Calculated properties

At the harmonic transition-state theory on rev-vdW-DF2 level, the reaction HCOOH* → HCO* + OH* on Ru(0001) precovered with 1.3 dmbd per nm² (1.59 nm² cell, dmbd: 2,3-dimethylbutadiene) (remark: this method missed its lab check on clean surfaces' barriers; an adsorbed state may be short-lived) shows a log10 of the backward rate constant in site⁻¹ s⁻¹ at 300 °C and unit coverages of 6.8.
According to harmonic transition-state theory on r2SCAN+rVV10//rev-vdW-DF2, the surface reaction H2O(ads) → OH(ads) + H(ads) on Cp-covered Ir(111) (1.9 Cp nm⁻²) (A = 1.61 nm²) (remark: the same calculation in rev-vdW-DF2 missed its lab check on clean surfaces' barriers; the layer has a lower arrangement that the search missed; counts from the reactant's rearranged layer; the top may be too high, as its layer is in a higher form than the reactant's) has a log10 of the backward rate constant in site⁻¹ s⁻¹ at 300 °C and unit coverages of 5.4 and a log10 of the unblocked reaction probability per gas-surface encounter at 300 °C (no blocking by the layer) of -4.4.
At the harmonic transition-state theory on RPBE//rev-vdW-DF2 level, the SiHCl2–Cl bond-breaking step SiHCl3* → SiHCl2* + Cl* on Si-terminated TaSi2(10-12) with 7.9 CH3 nm⁻² preadsorbed (A = 1.53 nm²) (remark: the surface itself rearranges; the layer rearranges into a higher form than its reference, and a lower one may exist; an adsorbed state may be short-lived; the layer has a lower arrangement that the search missed; the barrier may be too high, as the path starts above the reactants' lowest state; the barrier may be too low, as DFT didn't follow the whole path) shows a log10 of the backward rate constant in site⁻¹ s⁻¹ at 300 °C and unit coverages of 5.4.
At the harmonic transition-state theory on optB88-vdW//rev-vdW-DF2 level, decomposition of SiI3N(C(CH3)(NCH(CH3)2))(CH(CH3)2)* into SiI2N(C(CH3)(NCH(CH3)2))(CH(CH3)2)* and I* on the Ni/Si termination of NiSi(010) (b < a < c axis convention) (remark: the same calculation in rev-vdW-DF2 missed its lab check on barriers; the surface itself rearranges) shows a log10 of the backward rate constant in site⁻¹ s⁻¹ at 300 °C and unit coverages of -8.9 and a log10 γ at 300 °C, γ = reaction probability per gas-surface collision of -0.8.
According to harmonic transition-state theory on r2SCAN+rVV10//rev-vdW-DF2, the dissociation of adsorbed WOI3 into adsorbed WI3 and O on W(110) (remark: the same calculation in rev-vdW-DF2 missed its lab check on barriers; a bond is so stretched that an adsorbate may be little more than its pieces; further bonds break past the saddle) has a log10 of the backward rate constant in site⁻¹ s⁻¹ at 300 °C and unit coverages of 4.0.
At the harmonic transition-state theory on r2SCAN+rVV10//rev-vdW-DF2 level, the reaction Al(CH3)3* → Al(CH3)2* + CH3* on Al-terminated RuAl(100) precovered with 2.5 acac per nm² (1.61 nm² cell, acac: acetylacetonate) (remark: the same calculation in rev-vdW-DF2 missed its lab check on clean surfaces' barriers) shows a log10 of the backward rate constant in site⁻¹ s⁻¹ at 300 °C and unit coverages of 1.8.
At the harmonic transition-state theory on r2SCAN+rVV10//rev-vdW-DF2 level, the reaction Al(CH3CH(CH2)CH3)3* + ZrI4* → Al(CH3CH(CH2)CH3)3I* + ZrI3* on Al-terminated D023-ZrAl3(110) (remark: the same calculation in rev-vdW-DF2 missed its lab check on barriers; an adsorbate has partly split; only an estimate, as no saddle converged; a reactant or product has no intact minimum) shows a log10 of the backward rate constant in site⁻¹ s⁻¹ at 300 °C and unit coverages of 5.3.
At the harmonic transition-state theory on rev-vdW-DF2 level, N2H4* → 2 NH2* on F-precovered Mo(321) (10.8 F/nm²) (A = 1.11 nm²) (remark: this method missed its lab check on clean surfaces' barriers) shows a log10 of the backward rate constant in site⁻¹ s⁻¹ at 300 °C and unit coverages of -9.8.
At the harmonic transition-state theory on optB88-vdW//rev-vdW-DF2 level, the step in which adsorbed NiCl2 and adsorbed Al react to give adsorbed AlCl and adsorbed NiCl on Ni(111) (remark: the same calculation in rev-vdW-DF2 missed its lab check on barriers; the saddle is only one stage's, and another may be higher; DFT didn't follow the whole path) shows a log10 of the backward rate constant in site⁻¹ s⁻¹ at 300 °C and unit coverages of 8.8.
At the harmonic transition-state theory on RPBE//rev-vdW-DF2 level, the splitting of surface-bound NiCl2 into surface-bound NiCl and Cl on the Al/Ni-terminated (110) face of NiAl already carrying 12.8 adsorbed hydrogen atoms per square nanometer (A = 0.94 nm²) (remark: the barrier may be too high, as the path starts above the reactants' lowest state; the saddle has no imaginary mode on a rigid slab; the layer rearranges into a higher form than its reference, and a lower one may exist) shows a log10 of the backward rate constant in site⁻¹ s⁻¹ at 300 °C and unit coverages of 8.0 and a log10 of the unblocked reaction probability per gas-surface encounter at 300 °C (no blocking by the layer) of 0.0.
According to harmonic transition-state theory on r2SCAN+rVV10//rev-vdW-DF2, the reaction Ti(N(CH3)2)2Cl2* + SiI3* → Ti(N(CH3)2)2Cl* + SiClI3* on Si-terminated C49-TiSi2(021) (axes a < c < b) (remark: the same calculation in rev-vdW-DF2 missed its lab check on barriers; further bonds break past the saddle) has a log10 of the backward rate constant in site⁻¹ s⁻¹ at 300 °C and unit coverages of 13.1.
At the harmonic transition-state theory on RPBE//rev-vdW-DF2 level, the reaction Ta(CH3O)4(NH2)* → Ta(CH3O)4(NH)* + H* on N-terminated ε-TaN(10-11) shows a log10 of the backward rate constant in site⁻¹ s⁻¹ at 300 °C and unit coverages of -0.2.